DFT results

Q: What does HSE06 give for a vacant gallium site (VGa) in rhombohedral GaAlO3 in R32 (remark: further charges may be stable)?
A: The zero-phonon line for electron capture in charge state -2 is 3.95 eV, the Franck–Condon relaxation energy on electron trapping by the -2 charge state is 1.43 eV, the average phonon energy for electron capture in charge state -2 is 73 meV, the Huang–Rhys factor S (lower bound, electron capture, q = -2) is 19.7, the classical barrier for nonradiative electron capture in the -2 charge state is 1.11 eV and the emission peak energy for radiative electron capture in charge state -2 is 2.52 eV.

Task: estimate the r²SCAN+rVV10 result for triclinic C15H12N6O3Zn in P-1.
Answer: monolayer thickness t (top to bottom atomic plane) 6.31 Å, basal spacing of the crystal 5.61 Å and shortest interlayer contact 1.73 Å

Q: What does HSE06 give for a nitrogen atom occupying an oxygen lattice site (NO) in theta-aluminum(III) oxide?
A: The trap level Et − Ev (-1/0) is 2.65 eV and the trap depth Ec − Et (-1/0) is 3.92 eV.

Task: estimate the r²SCAN+rVV10 result for a (331) slab of antifluorite dipotassium hexachloroplatinate (outermost layer 2 Cl (out of KCl3), subsurface KCl (out of KCl3) and Pt, from the bulk band edges).
Answer: E_vac − E_CBM 5.42 eV

Q: What does r2SCAN give for the (101) surface of Li4UO5 in I4/m (ending in Li over O and, on the other side, ending in O over Li, O and U)?
A: The mean E_surf is 0.89 J m-2 and the mean direction-averaged surface stress (tensile positive) is -0.2 N/m.

Task: estimate the r²SCAN+rVV10 with HSE06 band edges result for a tellurium atom occupying an iodine lattice site (TeI) in rhombohedral Tb7RhI12 in R-3 (site 18f at 0.05 0.18 0.84, in the growth that favours it most) (remark: further charges may be stable).
Answer: defect formation energy E^f for a mid-gap Fermi level 0.45 eV

Task: estimate the r2SCAN result for a (001) slab of triclinic Rb2Li2GeO4 in P-1 (outermost layer Rb, subsurface O, from the bulk band edges).
Answer: VBM depth below vacuum 3.64 eV

Task: estimate the r2SCAN result for the (110) surface of AgCuInF6 in C2/c (ending in CuF2 (out of CuInF3) over F, InF (out of CuInF3) and Ag2F4).
Answer: magnetic moment within the atomic spheres of the uppermost Cu atoms 0.64 μ_B

Q: What does r²SCAN+rVV10 with HSE06 band edges give for a magnesium atom occupying a lanthanum lattice site (MgLa) in orthorhombic BaLaAgSe2S in Cmcm (remark: further charges may be stable)?
A: The number of unpaired electrons (q = 0) is 1 and the number of unpaired electrons (q = -1) is 0.00.

Q: What does r2SCAN give for a (10-14) slab of rhombohedral lithium antimony hexafluoride in R-3 (outermost layer F, subsurface F)?
A: The surface formation energy is 0.27 J m-2.

Task: estimate the r²SCAN with HSE06 band edges result for a vacant oxygen site (VO) in monoclinic BaSc2Si3O10 in P2_1/m (site 4f at 0.46 0.14 0.17) (remark: further charges may be stable).
Answer: trap level Et − Ev (0/+2) 3.71 eV and trap depth Ec − Et (0/+2) 3.13 eV

Q: What does r²SCAN with HSE06 band edges give for Li on Cd's site in CdGaAsS in R3m (remark: further charges may be stable)?
A: The trap level Et − Ev (-1/0) is 0.22 eV and the trap depth Ec − Et (-1/0) is 1.17 eV.

Task: estimate the r²SCAN with HSE06 band edges result for In vacancy in InSbO4 in P21/c.
Answer: number of unpaired electrons (q = +2) 1, number of unpaired electrons (q = +1) 2, number of unpaired electrons (q = 0) 1, number of unpaired electrons (q = -1) 2, number of unpaired electrons (q = -2) 1 and number of unpaired electrons (q = -3) 0.00

Q: What does r2SCAN give for a nitrogen–titanium defect pair (NO–TiIn) in bixbyite diindium trioxide?
A: The lowest calculated energy vs. the NN pair (charge 0, separation 3.83 Å) is 0.14 eV, the lowest calculated energy vs. the NN pair (charge 0, separation 4.03 Å) is 0.21 eV, the lowest calculated energy vs. the NN pair (charge 0, separation 4.28 Å) is 0.23 eV, the lowest calculated energy vs. the NN pair (charge 0, separation 4.3 Å) is 0.28 eV, the lowest calculated energy vs. the NN pair (charge 0, separation 4.31 Å) is 0.14 eV and the lowest calculated energy vs. the NN pair (charge 0, separation 4.34 Å) is 0.13 eV.

Task: estimate the r²SCAN+rVV10 result for a (110) slab of triclinic C20H32CdN4O6S2 in P-1 (outermost layer OH2, subsurface OH2 and CH).
Answer: surface formation energy 0.18 J m-2

Q: What does r²SCAN with HSE06 band edges give for a copper interstitial (Cu_i) in tetragonal copper selenophosphate in I-42m (in the growth that favours it most) (remark: further charges may be stable)?
A: The E_f(q = +1, EF = E_VBM) is 0.78 eV, the E_f(q = -1, EF = E_VBM) is 2.42 eV and the E_f(q = -2, EF = E_VBM) is 3.77 eV.